Computed values

| Compound | Space group | System | Method | Remark | Result |
|---|---|---|---|---|---|
| SbSeCl | P3m1 | - | LDA | - | calculated minimum direct band gap 0.837 eV |
| D03 triiron aluminide | - | Au-on-Fe substitution (next to 8 Fe), 1 out of 24 | PBEsol+DMFT | - | largest screened d-shell local moment in the paramagnetic phase 2.309 μ_B; maximum equal-time d-shell moment 2.607 μ_B |
| MgZrPtPd | F-43m | Zn-on-Mg substitution, 1 out of 8 | r2SCAN | - | a-axis lattice constant 6.497 Å; avg. dopant–NN distance (8 neighbors) 2.806 Å; change in cell volume per atom -0.642 % |
| Ga5Al3As2Sb6 | Pm | neutral antisite Sb on the Ga sublattice (site 5 of 5), 32-atom supercell, referenced to the pure elements | r2SCAN | doubtful | formation enthalpy 1.69 eV |
| La2ZnVO6 | R-3 | - | SCAN+rVV10 | - | largest single-site spin moment (m_max) 0.946 μ_B |
| EuCu2Al | C2/m | - | HSE06 | - | volume per atom 21.1 Å³/atom |
| MgPbSn2Te4 | P2/m | neutral Te vacancy (next to 1 Mg, 2 Pb and 3 Sn), 32-atom cell, from the pure elements | LDA | doubtful: it includes the strain energy of another functional's geometry | formation enthalpy 2.43 eV |
| manganese disulfide (MnS2) | - | isolated sheet | HSEsol | - | electron affinity 5.26 eV |
| ZrIn2Ga | I4/mmm | - | PET-OMAD-S (machine-learned potential) | - | incompressibility 90 GPa |
| Y2TeSe | R3m | - | PBEsol | doubtful: the average over energy may be far from the value at the Fermi level itself, and can even change the other way | electronic DOS in a window of about ±0.4 eV centered on the Fermi energy 0.340 states/eV per atom |
| Ca2Pd2Ag(1 0 0) | Immm | 6.7 Å slab | r2SCAN | - | specific surface energy 1.04 J/m2 |
| Cd3AlGa2Bi3Te3 | Cm | - | r2SCAN+SOC | doubtful: it includes the strain energy of another functional's geometry | enthalpy of formation -0.25 eV atom⁻¹ |
| Cu6Zn6In | C2/m | neutral Cu vacancy (site 2 of 2), 26-atom cell | HSE06 | - | electronic DOS in a window of about ±0.4 eV centered on the Fermi energy 0.211 states/eV per atom |
| Fe2Co5Ge(1 0 0) | Pbam | 9.7 Å slab | PBEsol | - | mean distance to the closest neighbouring atom 2.351 Å; vertical distance between the film's topmost and bottommost nuclei 8.945 Å; separation of the closest pair of atoms 2.297 Å |
| Pd2AuAg2In2 | C2/m | - | r2SCAN | - | enthalpy of formation -0.26 eV atom⁻¹ |
| tetragonal potassium niobate | - | F-on-O substitution (next to 2 Nb), 1 out of 24 | HSE06 | - | calculated max. energy gap near EF 2.796 eV; calculated energy gap between occupied and unoccupied states 0.000 eV |